| formula | symmetry | case | functional | remark | result |
|---|---|---|---|---|---|
| O1 Se1 U1(100) slab | P4/nmm | 3.8 Å film | PBEsol+SOC | doubtful | vacuum work function 4.35 eV |
| strontium calcium oxide (Sr4CaO5) | I4/m | (001) face, 10.1 Å film | PBEsol | - | conduction band minimum below the vacuum level 1.05 eV |
| iron cobalt germanide (FeCo3Ge) | Cmcm | (010) face, 14.1 Å film | PBEsol | - | net spin moment 1.24 Bohr magnetons per atom |
| C2 N2 Nb1 Zr3 | P-6m2 | W at the Nb position, 1 in 4 | PBEsol+DMFT | - | maximum dynamically screened moment of a d shell in the paramagnetic state 0.056 Bohr magnetons; largest instantaneous d-electron local moment 1.655 Bohr magnetons |
| RuRh7 | Fm-3m | neutral Rh vacancy (next to 12 Rh), 32-atom cell | r2SCAN | - | D(E) averaged from about 0.4 eV below to about 0.4 eV above EF 1.299 states/eV per atom |
| Ba2 H1 I1 O1(100) slab | C2/m | 6.1 Å film | LDA | - | calculated band-gap energy 2.93 eV |
| Ba-Pd-Ga compound BaPd2Ga | Pmmn | - | r2SCAN | - | unit-cell edge length a 4.367 angstrom; unit-cell parameter b 6.994 angstrom; unit-cell parameter c 6.187 angstrom |
| Cs2 Rb2 S1 Se4 Te1 | Cm | - | HSE06 | - | atomic volume 38.4 Å³/atom |
| La-Zn-Cd-Ga compound La3Zn2CdGa9 | F222 | - | r2SCAN | - | mean Cd–neighbor distance (4 nearest neighbors) 2.688 angstrom |
| Cd3 Mg3 S5 Te1 | Cm | neutral Mg antisite on the Cd site (site 3 of 3), 36-atom cell, from the pure elements | PET-OMat-S (machine-learned potential) | - | formation energy -1.49 eV |
| cesium indium bromide (Cs2InBr5) | I4mm | - | PET-OMat-S+D3(BJ) (machine-learned potential) | - | GH 3.33 GPa; E_Hill 9.03 GPa; elastic stiffness c11 14.14 GPa; elastic stiffness c12 7.40 GPa; elastic stiffness c13 9.22 GPa; elastic stiffness c33 13.54 GPa |
| C1 N1 Nb1 Ta1 | P3m1 | Cl at the N position (site 3 of 3), 1 in 12 | r2SCAN | - | D(E) averaged from about 0.4 eV below to about 0.4 eV above EF 0.358 states/eV per atom |